| Crystal | Symmetry | Case | Theory | Remark | Result |
|---|---|---|---|---|---|
| W<sub>2</sub>S<sub>3</sub>Te | P2/m, #10 | two-dimensional structure, number of layers: 1 | rev-vdW-DF2 | - | hole mass (harmonic mean over directions) 2.692 m_e |
| NiBiSe | - | (001) slab, approximately 9 Å thick | PBEsol+DMFT | - | calculated band gap 0.00 eV |
| Mg<sub>4</sub>PtCu | I422, #97 | (100) slab, 12.8 Å thick | optB86b-vdW | doubtful: it includes the strain energy of another functional's geometry | surface energy 1.25 J/m² |
| MgYAl<sub>4</sub> | Immm, #71 | (100) slab, 8.9 Å thick | r²SCAN+rVV10 | - | calculated band gap 0.00 eV |
| In2GeSTe2 | P3m1 | (11-20) surface, 6.2 Å film | PET-OMAD-S (machine-learned potential) | - | surface energy 0.35 J/m² |
| V4Co5 | I4/mmm | (100) surface, 7.6 Å film | GGA-PBEsol | - | work function 4.17 eV |
| WAl<sub>5</sub> | P6<sub>3</sub>22, #182 | Nb<sub>Al</sub> center (site 3 of 3), site fraction 1/30 | r²SCAN | - | substitution energy 0.45 eV |
| URuSi | Pnma, #62 | Lu<sub>U</sub> center, site fraction 1/8 | N12 | doubtful: the cells may be in different spin or electronic states, so their differences needn't come from the stated change | density of states within about 0.4 eV of the Fermi level 1.380 states/eV per atom |
| Y<sub>2</sub>PdCuAl<sub>4</sub> | Amm2, #38 | Au<sub>Cu</sub> center, site fraction 1/4 | GGA-PBEsol | - | density of states within about 0.4 eV of the Fermi level 0.345 states/eV per atom |
| ScHf<sub>5</sub>N<sub>6</sub> | C2/m, #12 | Va<sub>Hf</sub> (q = 0) center (site 1 of 3), relative to the pure elements, supercell of 36 atoms | PET-MAD-S 1.6 (machine-learned potential) | - | defect formation energy 1.91 eV |
| MnCu<sub>4</sub>S<sub>5</sub> | I-4, #82 | (100) slab, 4.0 Å thick | HSE | - | calculated band gap 0.00 eV |
| Y<sub>2</sub>FePt<sub>3</sub>Si<sub>4</sub> | C222, #21 | Lu<sub>Y</sub> center, site fraction 1/6 | HSE | - | density of states within about 0.4 eV of the Fermi level 0.286 states/eV per atom |
| Pd2Zn3Al2 | C2/m | (100) surface, 8.7 Å film | GGA-PBEsol | - | work function 4.56 eV |
| chlorargyrite (silver(I) chloride) | - | Pt<sub>Ag</sub> center, site fraction 1/16 | HISS | - | calculated gap between filled and empty levels 1.537 eV; net spin moment of the cell 1 μB; largest spin moment on one atom 0.756 μB |
| Sc4AsTe4 | C2/m | neutral Te vacancy (4-fold site), 27-atom cell, from the pure elements | HSE | doubtful: it includes the strain energy of another functional's geometry | defect formation energy 3.61 eV |
| Sn2S3 | - | neutral Sn vacancy (6-fold site) in a sheet, 30-atom cell, S-rich | TPSS | doubtful: it includes the strain energy of another functional's geometry | defect formation energy 1.49 eV |
| Y<sub>2</sub>Zn<sub>2</sub>Al | - | (100) slab, around 10 Å in thickness, indices relative to the ordered structure's axes | HSE12s | - | calculated band gap 0.00 eV |
| VFe<sub>4</sub>AlSi<sub>2</sub> | R-3m, #166 | (11-20) slab, 3.9 Å thick | GGA-PBEsol | doubtful | net moment 0.47 μB per atom |
| Mn<sub>2</sub>Cr<sub>3</sub>AlSe<sub>8</sub> | R-3m, #166 | - | GGA-PBEsol | - | volume 20.8 Å³ per atom |
| GaAl<sub>4</sub>As<sub>3</sub>Sb<sub>2</sub> | I-4m2, #119 | (100) slab, 8.3 Å thick | HSE | - | surface energy 0.66 J/m² |
| La<sub>3</sub>Pd<sub>2</sub>Pt<sub>2</sub>Ga<sub>4</sub> | Immm, #71 | - | GGA-PBEsol | - | density of states within about 0.4 eV of the Fermi level 0.706 states/eV per atom; shear modulus (Hill average) 25.97 GPa; Young's modulus (Hill average) 71.69 GPa; highest zone-centre vibration of the computed cell 219.6 cm⁻¹; energy of mixing from La3Pd4Ga4 and La3Pt4Ga4 in the Immm structure -25.12 meV/atom; Poisson's ratio (Hill average) 0.381 |
| In<sub>4</sub>AlP<sub>4</sub>Sb | Imm2, #44 | (100) slab, 8.4 Å thick | r²SCAN | - | surface energy 0.65 J/m² |
| BaScAuSe<sub>3</sub> | P2<sub>1</sub>/m, #11 | - | HSE | - | lattice constant a 8.297 Å; lattice constant b 4.116 Å; lattice constant c 9.474 Å; density 6.613 g/cm³; mean distance to the nearest neighbour 2.755 Å; β of the conventional cell 107.0 ° |
| CuSbF6 | R-3 | neutral Sb-on-Cu antisite, 32-atom cell | EV93 | doubtful | spin polarisation near the Fermi level -6.34 % |
| α-Sn | Fd-3m | Pd substituting for Sn, 1 in 32 | HSE | - | density of states within about 0.4 eV of the Fermi level 0.222 states/eV per atom |
| IrZn<sub>8</sub> | - | (100) slab, approximately 8 Å thick, {110} in cubic notation | r²SCAN | - | density of states within about 0.2 eV of the Fermi level 0.291 states/eV per atom |
| Cu<sub>4</sub>C<sub>4</sub>N<sub>4</sub>SeS<sub>3</sub> | R3m, #160 | - | r²SCAN | - | energy of formation 0.13 eV per atom |
| Ti2WMoTe8 | Pmm2 | neutral Te vacancy (next to 1 Mo and 2 Ti), 24-atom cell, from the pure elements | HSE | doubtful: it includes the strain energy of another functional's geometry | defect formation energy 1.36 eV |
| Mo<sub>2</sub>AlSiGe<sub>2</sub> | Amm2, #38 | - | HSE | doubtful: it includes the strain energy of another functional's geometry | energy of mixing from MoAlGe and MoSiGe in the I4mm structure -9.895 meV/atom |
| ScNiAl<sub>4</sub> | P2<sub>1</sub>/m, #11 | Ga<sub>Al</sub> center (4-fold site), site fraction 1/16 | DFT-LDA | doubtful: it includes the strain energy of another functional's geometry | substitution energy 0.03 eV |
| LaPtSi<sub>2</sub> | Cmcm, #63 | - | GGA-PBEsol | - | energy of formation -1.09 eV per atom |
| Cs2Li2TiO4 | P-1 | N substituting for O (site 2 of 4), 1 in 16 | r²SCAN | - | lattice constant a 5.800 Å; lattice constant b 5.916 Å; lattice constant c 9.410 Å; mean distance from the doped site to its nearest neighbour 1.917 Å; change in volume per atom 0.767 % |